First-principles data

r2SCAN+rVV10 gives a (10-17) slab of TiMoN2 in R-3m (remark: perhaps lowered by a distortion) a specific surface energy of 1.55 J/m^2.

r2SCAN+rVV10 predicts that the (001) surface of ZrGeTe in I4/mmm has a specific surface energy of 0.31 J/m^2.

r2SCAN+rVV10 predicts that a (0001) slab of RbTa2AsS2 in P63/mmc (alternative termination) has a specific surface energy of 1.29 J/m^2.

rev-vdW-DF2 gives a (1 1 1) slab of TlBaOBr in Pmmn a specific surface energy of 0.14 J/m^2.

r2SCAN predicts that a (1 1 0) slab of PtBeSi in Pnma (remark: perhaps lowered by a distortion) has a specific surface energy of 1.00 J/m^2.

r2SCAN predicts that the (100) surface of Zr2Ir9Pt4Al5 in P4/mmm has a specific surface energy of 2.44 J/m^2.

r2SCAN predicts that a (2 1 0) slab of osmium monosilicide in Pm-3m has a specific surface energy of 2.24 J/m^2.

PBE gives a (01-12) slab of V5Pt in P-3m1 a specific surface energy of 2.58 J/m^2.

r2SCAN+rVV10 gives a (1 1 1) slab of LiBa2I5 in I4/mcm a specific surface energy of 0.26 J/m^2.

PBE gives a (1 0 0) slab of ThPa3 in Pm-3m a specific surface energy of 1.62 J/m^2.

r2SCAN gives a (2 1 0) slab of LaPt in Pm-3m (remark: perhaps lowered by a distortion) a specific surface energy of 0.85 J/m^2.

r2SCAN+rVV10 gives a (0001) slab of CsC6 in R-3m a specific surface energy of 0.38 J/m^2.

PBE gives a (2 1 1) slab of Re2B in I4/mcm a specific surface energy of 2.53 J/m^2.

r2SCAN predicts that the (211) surface of ThAu4Pb in F-43m has a specific surface energy of 0.80 J/m^2.

r2SCAN predicts that a (0 0 1) slab of Nd8CdS9F8 in I4/mmm (alternative termination) has a specific surface energy of 0.59 J/m^2.

r2SCAN gives a (10-10) slab of hcp titanium a specific surface energy of 2.24 J/m^2. When Ti (P63/mmc) is measured, the mean surface energy is 1.7 J/m².

r2SCAN+rVV10 predicts that the (10-11) surface of Zr2GaC in P63/mmc has a specific surface energy of 2.15 J/m^2.

r2SCAN+rVV10 gives a (0 0 1) slab of PtInCl7 in C222 a specific surface energy of 0.11 J/m^2.

PBE predicts that the (221) surface of CeTh3 in Pm-3m has a specific surface energy of 1.29 J/m^2.

r2SCAN+rVV10 gives a (21-30) slab of alpha-beryllium monoxide a specific surface energy of 1.85 J/m^2.

r2SCAN gives a (0 0 1) slab of HfTeSe in Pnma a specific surface energy of 0.03 J/m^2.

PBE predicts that a (1 1 0) slab of BaY2In3 in P4/mmm has a specific surface energy of 0.65 J/m^2.

r2SCAN+D4 gives a (0001) slab of AlB2N3 in P-62m a specific surface energy of 0.11 J/m^2.

r2SCAN gives the (100) surface of DyCoSi3 in I4mm (no spin) a specific surface energy of 1.37 J/m^2.